First-principles data

Task: estimate the GGA-PBEsol result for tetragonal MgCdY6Sn4 [P4/mmm].
Answer: density of states within about 0.4 eV of the Fermi level 0.801 states/eV per atom

Q: What does M06-SX give for monoclinic Sc4S2TeSeCl4 [Cm]?
A: The calculated smallest direct gap is 2.001 eV.

Task: estimate the GGA-PBEsol result for CuBi2O6 [C2].
Answer: magnetic moment 0.1 μB per atom

Q: What does PET-OMAD-S (machine-learned potential) give for orthorhombic TiW2Al6 [C222]?
A: The volume is 15 Å³ per atom.

Task: estimate the GGA-PBEsol result for K2Pd2CoS4 [Fmmm] (spins ferromagnetic).
Answer: formation energy -0.7 eV per atom

Task: estimate the GGA-PBEsol result for tetragonal Pd2Co3Pt2Ni [I-4m2] (on the lattice of Fe2Co3Pt2Ni).
Answer: magnetic moment 0.9 μB per atom

Q: What does SevenNet-0 (machine-learned potential) give for Ti2Cr3 [I4/mmm]?
A: The volume is 13 Å³ per atom.

Task: estimate the GGA-PBEsol result for Ti2Au4Cd3 [P-3m1] (remark: without LO-TO splitting).
Answer: highest zone-center phonon 187 cm⁻¹

Task: estimate the MACE-MPA-0+D3(BJ) (machine-learned potential) result for YLuTa2N4O2 [Fmm2].
Answer: formation energy -2.0 eV per atom

Task: estimate the GGA-PBEsol result for Hf2Co2Ag [P4/mbm].
Answer: elastic constant C33 206.3 GPa, elastic constant C44 72.53 GPa, Poisson's ratio (Hill average) 0.340, longitudinal speed of sound in a polycrystal 4.380 km/s, transverse speed of sound in a polycrystal 2.154 km/s and elastic Debye temperature 288.9 K

Q: What does MACE-MPA-0 (machine-learned potential) give for Sc2S [P63mc] (at 3 GPa)?
A: The volume is 20 Å³ per atom.

Q: What does vdW-DF-cx give for orthorhombic LaRu2Ga [Cmcm] (on the lattice of LaRu2Si)?
A: The density of states within about 0.2 eV of the Fermi level is 0.722 states/eV per atom.